First-principles data

K2MnTe2 (Ibam); r²SCAN; formation energy from the elements: -1.10 eV/atom
Ga2GeTe (I-42d); HSE; formation energy from the elements: -0.25 eV/atom
rhombohedral C2MgO6Pb (R-3, No. 148); r²SCAN+rVV10; formation energy from the elements: -1.90 eV/atom
orthorhombic AsKMgO4 (Pna2_1, No. 33); r²SCAN; formation energy from the elements: -2.12 eV/atom
monoclinic AsO2Tl (Cc, No. 9); r²SCAN+rVV10; formation energy from the elements: -1.17 eV/atom
hexagonal BiSc2Se (P6_3/mmc, No. 194); vdW-DF-cx; formation energy from the elements: -1.23 eV/atom
Ba2EuNbO6 (C2/m); r²SCAN; formation energy from the elements: -3.19 eV/atom
orthorhombic Hg2Mg3Ni2 (Cmmm, No. 65); r²SCAN+rVV10; formation energy from the elements: -0.10 eV/atom
orthorhombic AsCo2NNd (Cmcm, No. 63); r²SCAN; formation energy from the elements: -0.74 eV/atom
orthorhombic O10Sn2Ti3 (Cmm2, No. 35); r²SCANh; formation energy from the elements: -2.73 eV/atom
orthorhombic Bi5Pd3Sr2 (Cmc2_1, No. 36); r²SCAN+rVV10; formation energy from the elements: -0.56 eV/atom
AgGa3As2Te2 (P-4m2); r²SCAN+rVV10; formation energy from the elements: -0.34 eV/atom